First-principles data

monoclinic HfO$_2$, lanthanum-niobium pair (LaHf–NbHf), charge -1, spin 1/2, about C1 symmetry, nucleus: La with 7 O at 2.25 to 2.44 Å, part of the defect, 3.34 Å from the atom with the most spin
functional: PBEsol on HSE06 geometries
site spin magnetisation (Voronoi-cell integration): 0.003 electrons

4H-SiC (P6$_3$mc), beryllium-scandium pair (BeSi–ScSi), 4H polytype, charge 0, spin 1/2, on the quasi-cubic site of Si and the quasi-cubic site of Si, about C1 symmetry, nucleus: Sc with 5 C at 2.12 to 2.91 Å, part of the defect, 3.79 Å from the atom with the most spin
functional: DD-PBE0 on HSE06 geometries
site spin magnetisation (Voronoi-cell integration): 0.030 electrons

hexagonal La$_2$O$_3$, hafnium-hafnium pair (HfLa–HfLa), charge -1, spin 1/2, about C1 symmetry, nucleus: Hf with 6 O at 2.10 to 2.17 Å, part of the defect, 3.79 Å from the atom with the most spin
functional: HSE06
remark: this charge is never the stable one; the cell is far too small for this state
site spin magnetisation (Voronoi-cell integration): 0.003 electrons
integrated d spin density inside the atomic PAW sphere: 0.002 electrons

zinc-blende SiGe (F$\bar{4}$3m), tin-vacancy pair (SnGe–VSi), an ordered alloy, charge 0, spin 1, about C3v symmetry, nucleus: Si with 4 Ge at 2.40 Å, 5.99 Å from the atom with the most spin, mean of 6 alike
functional: r2SCAN on HSE06 geometries
remark: the ground state is unsure; probably depends on the cell's size
site spin magnetisation (Voronoi-cell integration): 0.012 electrons

HfZrO$_4$ (Pc), titanium-hydrogen pair (Ti$_\text{Hf}$–H$_\text{i}$), polar orthorhombic phase, Hf and Zr in alternate (001) planes, charge -2, spin 1/2, about C1 symmetry, nucleus: Ti with 7 O at 2.05 to 2.51 Å, part of the defect and with the most spin
functional: DD-PBE0 on HSE06 geometries
site spin magnetisation (Voronoi-cell integration): 0.912 electrons

quartz (SiO$_2$) (P3$_2$21), sulfur-sulfur pair (SO–SO), charge +1, spin 1/2, about C2 symmetry, nucleus: Si with 3 O at 1.59 to 1.60 Å and 1 S at 2.13 Å, 2.13 Å from the atom with the most spin, mean of 2 alike
functional: HSE06
site spin magnetisation (Voronoi-cell integration): 0.000 electrons
s-orbital spin population in the atom's PAW sphere: -0.002 electrons
p-orbital spin population in the atom's PAW sphere: -0.002 electrons

c-Si, tin-tellurium pair (SnSi–TeSi), charge +1, spin 1/2, about C3v symmetry, nucleus: Si with 4 Si at 2.35 to 2.36 Å, 5.76 Å from the atom with the most spin, mean of 6 alike
functional: DD-PBE0 on HSE06 geometries
remark: probably depends on the cell's size
site spin magnetisation (Voronoi-cell integration): 0.006 electrons

baddeleyite (ZrO$_2$), silver substituting for zirconium (AgZr), charge +2, spin 1/2, about C1 symmetry, nucleus: O with 3 Zr at 2.07 to 2.13 Å, 2.67 Å from the atom with the most spin
functional: r2SCAN on HSE06 geometries
remark: a lower, rearranged state exists
site spin magnetisation (Voronoi-cell integration): 0.084 electrons

Ge-I, substitutional cadmium (CdGe), at the measured lattice, charge 0, spin 1, about C3v symmetry, nucleus: Ge with 3 Ge at 2.43 Å and 1 Cd at 2.51 Å, 4.17 Å from the atom with the most spin
functional: HSE06
remark: probably depends on the cell's size; sensitive to the k-mesh
site spin magnetisation (Voronoi-cell integration): 0.007 electrons
s-orbital spin population in the atom's PAW sphere: -0.002 electrons
p-orbital spin population in the atom's PAW sphere: 0.001 electrons
integrated d spin density inside the atomic PAW sphere: 0.003 electrons

anatase TiO2 (I41/amd), Ni on Ti's site, charge -2, spin 1, about D2d symmetry, nucleus: Ti with 6 O at 1.83 to 2.00 Å, 3.74 Å from the atom with the most spin, mean of 4 alike
functional: r2SCAN on HSE06 geometries
site spin magnetisation (Voronoi-cell integration): 0.018 electrons

zinc-blende InP (F$\bar{4}$3m), boron-hydrogen pair (B$_\text{In}$–H$_\text{i}$), charge 0, spin 1/2, about C3v symmetry, nucleus: P with 4 In at 2.55 to 2.56 Å, 4.02 Å from the atom with the most spin, mean of 3 alike
functional: DD-PBE0 on HSE06 geometries
remark: this charge is never the stable one
site spin magnetisation (Voronoi-cell integration): 0.025 electrons

cubic GaP, lithium substituting for gallium (LiGa), charge -1, spin 1/2, about C3v symmetry, nucleus: Ga with 4 P at 2.33 to 2.38 Å, 6.01 Å from the atom with the most spin, mean of 3 alike
functional: r2SCAN on HSE06 geometries
site spin magnetisation (Voronoi-cell integration): 0.009 electrons